First-principles data

compound  symmetry  functional  n (E ∥ a)  refractive index for light polarized along the b axis  refractive index n_c (E ∥ c)
AgAu2PS4  I222  r2SCAN and r2SCAN+rVV10  2.751  2.729  2.348